Relaxed structures from a DFT study of interstitial Ga at the 30° Shockley partial in Si (Fd-3m)

They can include metastable forms and reference structures, such as a clean host or a free molecule. Learned potentials proposed many of the starting structures, and made any amorphous part.

The defect in the perfect supercell (GaSi576, charge +3), relaxed in r2SCAN:
577
Lattice="20.0042 -18.8602 0 20.0042 18.8602 0 0 0 15.3993" pbc="T T T"
Si 20.008 -16.495 0.003
Si 22.23 -15.716 0.004
Si 22.229 -13.355 0.003
Si 15.563 -13.34 0.005
Si 17.787 -12.563 0.005
Si 24.451 -12.575 0.004
Si 11.115 -10.204 0.003
Si 17.785 -10.206 0.003
Si 24.45 -10.215 0.002
Si 13.338 -9.424 0.004
Si 20.008 -9.426 0.003
Si 26.672 -9.434 0.004
Si 13.339 -7.066 0.002
Si 20.007 -7.068 0.002
Si 26.663 -7.073 0.005
Si 8.893 -6.284 0.003
Si 15.561 -6.284 0.003
Si 22.229 -6.286 0.003
Si 28.882 -6.288 0.013
Si 8.894 -3.925 0.002
Si 15.562 -3.926 0.001
Si 22.231 -3.927 0.001
Si 28.891 -3.927 0.002
Si 4.449 -3.144 0.004
Si 11.116 -3.143 0.003
Si 17.785 -3.145 0.002
Si 24.452 -3.143 0.002
Si 31.113 -3.137 0.024
Si 4.447 -0.784 0.002
Si 11.116 -0.785 0.001
Si 17.786 -0.786 0.001
Si 24.453 -0.783 0.001
Si 31.12 -0.773 0
Si 37.786 -0.774 0.004
Si 0.004 0.003 0.004
Si 6.67 -0.001 0.003
Si 13.339 -0.003 0.002
Si 20.008 -0.004 0.002
Si 26.674 0.003 0.003
Si 33.32 0.072 0.043
Si 6.669 2.358 0.002
Si 13.339 2.355 0.001
Si 20.01 2.355 0.001
Si 26.676 2.362 0.002
Si 33.332 2.417 0.022
Si 8.892 3.138 0.003
Si 15.562 3.135 0.002
Si 22.23 3.14 0.002
Si 28.896 3.149 0.004
Si 35.568 3.163 0.009
Si 8.89 5.496 0.001
Si 15.564 5.493 0.002
Si 22.232 5.5 0.001
Si 28.898 5.509 0.003
Si 11.114 6.274 0.003
Si 17.787 6.273 0.003
Si 24.453 6.286 0.003
Si 31.117 6.299 0.005
Si 11.108 8.632 0.003
Si 17.793 8.63 0.007
Si 24.455 8.645 0.002
Si 13.336 9.397 0.006
Si 20.012 9.421 0.003
Si 26.675 9.431 0.003
Si 13.326 11.754 0.023
Si 20.015 11.78 0.007
Si 26.677 11.791 0.002
Si 22.235 12.571 0.004
Si 22.233 14.931 0.004
Si 17.806 15.722 -0.001
Si 35.6 -3.949 0.06
Si 15.593 12.511 0.055
Si 18.896 -15.712 1.93
Si 18.896 -13.352 1.928
Si 25.563 -13.359 1.927
Si 14.449 -12.562 1.932
Si 21.118 -12.572 1.929
Si 14.45 -10.204 1.929
Si 21.117 -10.212 1.927
Si 27.783 -10.219 1.927
Si 10.003 -9.424 1.929
Si 16.673 -9.424 1.929
Si 23.339 -9.431 1.928
Si 10.005 -7.065 1.927
Si 16.673 -7.066 1.927
Si 23.337 -7.071 1.928
Si 30.001 -7.08 1.928
Si 12.227 -6.284 1.928
Si 18.895 -6.285 1.928
Si 25.557 -6.287 1.931
Si 32.223 -6.297 1.94
Si 5.56 -3.927 1.928
Si 12.228 -3.925 1.926
Si 18.897 -3.927 1.926
Si 25.561 -3.927 1.927
Si 32.226 -3.938 1.937
Si 7.781 -3.142 1.928
Si 14.45 -3.144 1.927
Si 21.119 -3.145 1.927
Si 27.783 -3.141 1.93
Si 34.44 -3.137 1.944
Si 1.115 -0.782 1.928
Si 7.782 -0.783 1.927
Si 14.451 -0.786 1.926
Si 21.121 -0.786 1.925
Si 27.786 -0.781 1.927
Si 34.457 -0.773 1.927
Si 3.337 0.001 1.928
Si 10.004 -0.002 1.928
Si 16.674 -0.004 1.927
Si 23.342 -0.001 1.927
Si 30.008 0.005 1.93
Si 36.679 0.008 1.932
Si 3.337 2.36 1.928
Si 10.004 2.356 1.926
Si 16.675 2.354 1.926
Si 23.343 2.358 1.926
Si 30.008 2.368 1.928
Si 36.678 2.368 1.929
Si 5.559 3.142 1.928
Si 12.227 3.137 1.927
Si 18.897 3.135 1.927
Si 25.564 3.144 1.928
Si 32.22 3.177 1.946
Si 12.227 5.495 1.927
Si 18.9 5.493 1.927
Si 25.565 5.504 1.927
Si 32.227 5.53 1.936
Si 7.781 6.282 1.928
Si 14.451 6.273 1.928
Si 21.12 6.281 1.928
Si 27.786 6.29 1.929
Si 14.454 8.631 1.933
Si 21.123 8.64 1.928
Si 27.787 8.649 1.927
Si 10.001 9.422 1.929
Si 16.682 9.394 1.939
Si 23.343 9.428 1.928
Si 23.345 11.787 1.928
Si 18.914 12.57 1.934
Si 25.565 12.574 1.928
Si 18.902 14.932 1.933
Si 21.123 15.718 1.929
Si 16.712 11.744 1.986
Si 20.01 2.352 3.85
Si 20.007 -16.498 3.853
Si 22.229 -15.716 3.853
Si 15.561 -13.351 3.853
Si 22.229 -13.356 3.852
Si 17.784 -12.57 3.854
Si 24.451 -12.575 3.853
Si 11.114 -10.201 3.855
Si 17.784 -10.21 3.852
Si 24.451 -10.215 3.851
Si 13.338 -9.423 3.855
Si 20.006 -9.429 3.853
Si 26.673 -9.433 3.853
Si 13.339 -7.065 3.852
Si 20.005 -7.07 3.852
Si 26.672 -7.073 3.851
Si 8.893 -6.282 3.852
Si 15.561 -6.284 3.853
Si 22.227 -6.288 3.853
Si 28.894 -6.288 3.854
Si 8.893 -3.924 3.851
Si 15.562 -3.926 3.851
Si 22.23 -3.928 3.851
Si 28.895 -3.929 3.852
Si 35.571 -3.929 3.856
Si 4.449 -3.143 3.854
Si 11.116 -3.142 3.853
Si 17.784 -3.145 3.852
Si 24.451 -3.144 3.853
Si 31.115 -3.141 3.858
Si 4.449 -0.783 3.852
Si 11.116 -0.784 3.851
Si 17.786 -0.787 3.85
Si 24.453 -0.784 3.851
Si 31.121 -0.781 3.852
Si 37.79 -0.781 3.854
Si 0.004 0.003 3.854
Si 6.67 0 3.853
Si 13.339 -0.003 3.852
Si 20.009 -0.006 3.851
Si 26.675 0.002 3.853
Si 33.341 0.006 3.855
Si 6.671 2.359 3.852
Si 13.34 2.355 3.851
Si 26.675 2.362 3.852
Si 33.343 2.368 3.853
Si 8.893 3.141 3.852
Si 15.562 3.135 3.852
Si 22.231 3.14 3.852
Si 28.895 3.148 3.855
Si 35.565 3.15 3.855
Si 8.893 5.5 3.851
Si 15.565 5.493 3.852
Si 22.233 5.499 3.851
Si 28.897 5.508 3.853
Si 11.116 6.281 3.852
Si 17.789 6.268 3.857
Si 24.453 6.285 3.852
Si 31.115 6.303 3.86
Si 11.116 8.64 3.852
Si 17.795 8.624 3.861
Si 24.455 8.645 3.851
Si 13.338 9.42 3.854
Si 20.011 9.424 3.853
Si 26.675 9.432 3.853
Si 13.342 11.779 3.856
Si 20.02 11.784 3.858
Si 26.678 11.791 3.851
Si 15.56 12.571 3.863
Si 22.238 12.572 3.856
Si 22.233 14.932 3.854
Si 17.786 15.72 3.854
Si 18.895 -15.714 5.779
Si 18.895 -13.354 5.777
Si 25.563 -13.358 5.776
Si 14.449 -12.567 5.778
Si 21.117 -12.573 5.778
Si 14.45 -10.209 5.777
Si 21.118 -10.213 5.776
Si 27.785 -10.217 5.775
Si 10.001 -9.418 5.778
Si 16.672 -9.427 5.778
Si 23.34 -9.431 5.777
Si 10.004 -7.061 5.777
Si 16.672 -7.068 5.776
Si 23.339 -7.071 5.776
Si 30.008 -7.075 5.775
Si 12.227 -6.282 5.778
Si 18.893 -6.287 5.777
Si 25.561 -6.288 5.777
Si 32.229 -6.29 5.776
Si 5.561 -3.926 5.777
Si 12.228 -3.924 5.776
Si 18.896 -3.928 5.776
Si 25.562 -3.928 5.776
Si 32.233 -3.93 5.777
Si 7.782 -3.142 5.778
Si 14.45 -3.143 5.777
Si 21.118 -3.145 5.777
Si 27.784 -3.143 5.777
Si 34.452 -3.141 5.778
Si 1.115 -0.783 5.777
Si 7.782 -0.783 5.776
Si 14.451 -0.786 5.775
Si 21.12 -0.787 5.775
Si 27.787 -0.783 5.776
Si 34.455 -0.78 5.777
Si 3.337 0 5.778
Si 10.005 -0.001 5.777
Si 16.674 -0.005 5.777
Si 23.341 -0.002 5.777
Si 30.008 0.003 5.778
Si 36.676 0.005 5.778
Si 3.337 2.36 5.777
Si 10.005 2.358 5.776
Si 16.675 2.353 5.775
Si 23.342 2.358 5.776
Si 30.009 2.363 5.777
Si 36.677 2.364 5.778
Si 5.559 3.142 5.778
Si 12.228 3.139 5.777
Si 18.899 3.13 5.777
Si 25.562 3.144 5.777
Si 32.23 3.15 5.778
Si 12.228 5.497 5.775
Si 18.904 5.486 5.775
Si 25.564 5.504 5.776
Si 32.231 5.511 5.777
Si 7.781 6.284 5.777
Si 14.451 6.277 5.776
Si 21.121 6.28 5.777
Si 27.785 6.29 5.778
Si 14.453 8.636 5.775
Si 21.124 8.641 5.776
Si 27.787 8.65 5.777
Si 10.003 9.426 5.776
Si 16.674 9.421 5.776
Si 23.345 9.428 5.777
Si 16.679 11.782 5.776
Si 23.35 11.787 5.777
Si 18.899 12.572 5.777
Si 25.569 12.574 5.778
Si 18.898 14.931 5.777
Si 21.12 15.717 5.778
Si 20.007 -16.498 7.702
Si 22.229 -15.716 7.703
Si 15.561 -13.351 7.702
Si 22.229 -13.356 7.701
Si 17.783 -12.57 7.703
Si 24.451 -12.575 7.702
Si 11.114 -10.201 7.699
Si 17.784 -10.211 7.701
Si 24.451 -10.215 7.7
Si 13.338 -9.423 7.702
Si 20.006 -9.429 7.702
Si 26.673 -9.433 7.701
Si 13.338 -7.065 7.701
Si 20.005 -7.07 7.7
Si 26.672 -7.073 7.7
Si 8.893 -6.282 7.704
Si 15.561 -6.284 7.702
Si 22.226 -6.288 7.7
Si 28.893 -6.289 7.699
Si 8.893 -3.924 7.702
Si 15.562 -3.926 7.701
Si 22.229 -3.928 7.7
Si 28.895 -3.929 7.7
Si 35.57 -3.929 7.697
Si 4.449 -3.143 7.703
Si 11.116 -3.143 7.703
Si 17.784 -3.145 7.702
Si 24.451 -3.144 7.701
Si 31.115 -3.142 7.697
Si 4.448 -0.783 7.702
Si 11.116 -0.784 7.701
Si 17.786 -0.787 7.7
Si 24.453 -0.784 7.701
Si 31.121 -0.782 7.702
Si 37.79 -0.781 7.701
Si 0.003 0.002 7.703
Si 6.67 0 7.703
Si 13.339 -0.003 7.702
Si 20.008 -0.006 7.702
Si 26.675 0.002 7.702
Si 33.341 0.006 7.702
Si 6.671 2.359 7.701
Si 13.34 2.355 7.7
Si 20.01 2.352 7.701
Si 26.675 2.362 7.701
Si 33.342 2.368 7.702
Si 8.893 3.14 7.702
Si 15.563 3.135 7.701
Si 22.23 3.139 7.702
Si 28.895 3.147 7.701
Si 35.565 3.15 7.702
Si 8.893 5.5 7.7
Si 15.565 5.492 7.698
Si 22.233 5.499 7.701
Si 28.897 5.508 7.701
Si 11.116 6.28 7.701
Si 17.789 6.268 7.697
Si 24.453 6.285 7.702
Si 31.115 6.303 7.696
Si 11.115 8.639 7.699
Si 17.794 8.625 7.69
Si 24.455 8.645 7.701
Si 13.338 9.42 7.698
Si 20.011 9.424 7.7
Si 26.675 9.432 7.703
Si 13.341 11.778 7.695
Si 20.019 11.784 7.695
Si 26.678 11.791 7.702
Si 15.56 12.57 7.691
Si 22.238 12.572 7.7
Si 22.233 14.932 7.7
Si 17.786 15.72 7.702
Si 18.896 -15.712 9.627
Si 18.895 -13.353 9.626
Si 25.563 -13.359 9.625
Si 14.449 -12.562 9.625
Si 21.118 -12.572 9.627
Si 14.45 -10.204 9.625
Si 21.117 -10.213 9.626
Si 27.783 -10.219 9.624
Si 10.003 -9.424 9.627
Si 16.673 -9.424 9.627
Si 23.339 -9.431 9.626
Si 10.005 -7.065 9.627
Si 16.673 -7.066 9.626
Si 23.336 -7.071 9.624
Si 30.001 -7.08 9.623
Si 12.227 -6.284 9.628
Si 18.895 -6.286 9.627
Si 25.556 -6.288 9.623
Si 32.222 -6.297 9.613
Si 5.56 -3.927 9.626
Si 12.228 -3.925 9.626
Si 18.896 -3.927 9.626
Si 25.561 -3.928 9.625
Si 32.226 -3.938 9.617
Si 7.781 -3.142 9.628
Si 14.45 -3.144 9.627
Si 21.119 -3.145 9.627
Si 27.782 -3.142 9.624
Si 34.439 -3.138 9.611
Si 1.114 -0.783 9.626
Si 7.782 -0.783 9.626
Si 14.451 -0.786 9.625
Si 21.12 -0.787 9.626
Si 27.786 -0.781 9.626
Si 34.457 -0.773 9.628
Si 3.337 0 9.628
Si 10.004 -0.002 9.627
Si 16.674 -0.004 9.626
Si 23.341 -0.001 9.627
Si 30.008 0.005 9.626
Si 36.678 0.007 9.625
Si 3.337 2.36 9.626
Si 10.004 2.356 9.625
Si 16.675 2.354 9.625
Si 23.343 2.358 9.626
Si 30.008 2.367 9.626
Si 36.677 2.368 9.626
Si 5.559 3.142 9.627
Si 12.227 3.137 9.626
Si 18.897 3.135 9.626
Si 25.564 3.144 9.627
Si 32.22 3.177 9.611
Si 12.227 5.495 9.624
Si 18.9 5.493 9.624
Si 25.565 5.504 9.626
Si 32.226 5.53 9.618
Si 7.781 6.282 9.626
Si 14.451 6.273 9.624
Si 21.12 6.281 9.626
Si 27.786 6.29 9.627
Si 14.454 8.63 9.617
Si 21.123 8.64 9.624
Si 27.787 8.649 9.626
Si 10.001 9.422 9.623
Si 16.682 9.394 9.614
Si 23.343 9.428 9.627
Si 16.712 11.744 9.566
Si 23.345 11.787 9.625
Si 18.914 12.57 9.62
Si 25.565 12.574 9.628
Si 18.901 14.931 9.621
Si 21.123 15.717 9.627
Si 15.563 -13.34 11.549
Si 24.45 -10.215 11.55
Si 26.672 -9.434 11.55
Si 26.663 -7.073 11.546
Si 28.881 -6.289 11.54
Si 28.89 -3.927 11.55
Si 35.6 -3.949 11.494
Si 31.112 -3.138 11.531
Si 33.32 0.072 11.514
Si 13.339 2.355 11.55
Si 33.331 2.417 11.532
Si 35.568 3.163 11.548
Si 8.89 5.496 11.55
Si 15.564 5.493 11.549
Si 11.107 8.632 11.547
Si 17.793 8.63 11.544
Si 13.336 9.396 11.546
Si 13.325 11.753 11.527
Si 20.015 11.78 11.546
Si 15.592 12.51 11.5
Si 20.008 -16.495 11.551
Si 22.23 -15.716 11.552
Si 22.229 -13.355 11.55
Si 17.787 -12.563 11.552
Si 24.451 -12.575 11.551
Si 11.115 -10.204 11.551
Si 17.785 -10.206 11.55
Si 13.338 -9.424 11.553
Si 20.008 -9.426 11.552
Si 13.339 -7.066 11.551
Si 20.007 -7.068 11.55
Si 8.893 -6.284 11.553
Si 15.561 -6.285 11.552
Si 22.229 -6.286 11.551
Si 8.893 -3.925 11.551
Si 15.562 -3.926 11.551
Si 22.23 -3.927 11.55
Si 4.449 -3.144 11.553
Si 11.116 -3.143 11.552
Si 17.784 -3.145 11.552
Si 24.452 -3.143 11.551
Si 4.447 -0.784 11.552
Si 11.116 -0.785 11.551
Si 17.786 -0.786 11.55
Si 24.453 -0.783 11.55
Si 31.12 -0.773 11.554
Si 37.786 -0.774 11.551
Si 0.004 0.003 11.553
Si 6.669 -0.002 11.552
Si 13.339 -0.003 11.552
Si 20.008 -0.004 11.551
Si 26.674 0.003 11.551
Si 6.669 2.357 11.551
Si 20.009 2.355 11.55
Si 26.676 2.362 11.551
Si 8.892 3.138 11.552
Si 15.562 3.135 11.551
Si 22.23 3.14 11.552
Si 28.896 3.149 11.552
Si 22.232 5.5 11.55
Si 28.898 5.509 11.551
Si 11.114 6.274 11.55
Si 17.787 6.272 11.55
Si 24.453 6.286 11.552
Si 31.117 6.299 11.551
Si 24.455 8.645 11.551
Si 20.012 9.421 11.55
Si 26.675 9.431 11.552
Si 26.677 11.791 11.552
Si 22.235 12.571 11.552
Si 22.232 14.931 11.55
Si 17.806 15.721 11.557
Si 18.916 -15.685 13.478
Si 25.557 -13.365 13.476
Si 18.905 -13.333 13.476
Si 14.45 -12.564 13.478
Si 21.126 -12.561 13.477
Si 14.45 -10.206 13.476
Si 21.122 -10.204 13.476
Si 27.771 -10.232 13.475
Si 10.003 -9.424 13.478
Si 16.673 -9.425 13.478
Si 23.344 -9.426 13.477
Si 10.005 -7.065 13.476
Si 16.673 -7.067 13.476
Si 23.341 -7.068 13.475
Si 29.934 -7.114 13.475
Si 12.227 -6.284 13.478
Si 18.895 -6.286 13.477
Si 25.562 -6.285 13.476
Si 32.168 -6.35 13.475
Si 34.453 -5.143 13.476
Si 5.56 -3.927 13.477
Si 12.228 -3.925 13.476
Si 18.896 -3.927 13.475
Si 25.563 -3.926 13.475
Si 32.164 -3.949 13.476
Si 7.782 -3.143 13.478
Si 14.45 -3.144 13.477
Si 21.119 -3.145 13.476
Si 27.784 -3.139 13.477
Ga 34.453 -2.808 13.479
Si 1.113 -0.784 13.477
Si 7.782 -0.784 13.476
Si 14.451 -0.786 13.475
Si 21.12 -0.786 13.475
Si 27.785 -0.78 13.476
Si 34.454 -0.49 13.477
Si 3.335 -0.002 13.478
Si 10.004 -0.002 13.477
Si 16.674 -0.004 13.476
Si 23.341 -0.001 13.476
Si 30.005 0.008 13.477
Si 36.722 0.071 13.478
Si 3.334 2.358 13.476
Si 10.004 2.356 13.475
Si 16.675 2.354 13.475
Si 23.343 2.359 13.475
Si 30.008 2.369 13.477
Si 36.7 2.416 13.477
Si 5.556 3.138 13.477
Si 12.227 3.136 13.476
Si 18.897 3.136 13.476
Si 25.564 3.144 13.477
Si 32.225 3.164 13.478
Si 12.226 5.494 13.475
Si 18.9 5.494 13.475
Si 25.565 5.504 13.476
Si 32.229 5.52 13.477
Si 7.774 6.272 13.476
Si 14.451 6.271 13.476
Si 21.12 6.281 13.476
Si 27.786 6.29 13.477
Si 14.451 8.628 13.475
Si 21.123 8.64 13.475
Si 27.787 8.65 13.476
Si 9.988 9.396 13.476
Si 16.68 9.396 13.476
Si 23.343 9.427 13.477
Si 16.701 11.753 13.476
Si 23.344 11.787 13.476
Si 18.913 12.562 13.477
Si 25.565 12.573 13.478
Si 18.908 14.921 13.477
Si 21.126 15.716 13.478
